We ran HSE06@PBE on CsKSnCl$_6$ (P4/nmm) and found that its computed bandgap is 3.9 eV. We ran SCAN on Ga$_3$Al$_3$AsP$_5$ (P1) (+3% [100]/[001] shear strain) and found that its computed bandgap is 1.7 eV.